Computed values

[DFT (LDA)] ScInAlN3 [C2/m, monoclinic], (100) plane strained biaxially by -1.2%: longest center-to-vertex distance in the N coordination polyhedron = 2.399 angstrom, strain component in the direction normal to (100) = 1.060 %